First-principles data

Compound & Case & Functional & Remark & Trap energy ET − EV for the +1/0 transition, with respect to the Al0.25Ga0.75N valence band [eV] \\
\hline
Ge_Al at an interfacial Al dangling bond with three N back-bonds in Si3N4 on the polar faces of Al0.25Ga0.75N & 0.7 Å from interface 1 on the Al0.25Ga0.75N side, metal-face Al0.25Ga0.75N(0001) in contact with Si3N4 & DFT-HSE06 & one site in one model; this method missed its lab check & 1.62 \\